Computed values

According to r2SCAN+rVV10, 6R-I2Pb has a magnetization M of 0.00 μB/atom. According to r2SCAN+D4, PoTe2O6 (P21/c) has a magnetization M of 0.00 μB/atom.